baddeleyite-type HfO2, missing oxygen atom paired with strontium incorporated on the hafnium sublattice | HSE06 | trap level E_t − E_v (0/−1): 4.35 eV | trap depth E_c − E_t (0/−1): 1.33 eV | trap level E_t − E_v (−1/−2): 4.93 eV | trap depth E_c − E_t (−1/−2): 0.76 eV